DFT results

| Compound | Symmetry | Theory | Elastic modulus c44 [GPa] | Elastic modulus c55 [GPa] | Elastic modulus c66 [GPa] |
|---|---|---|---|---|---|
| orthorhombic Ca₆Au₅Ge | Cmmm, no. 65 | r2SCAN | 25.4 | 25.1 | 23.5 |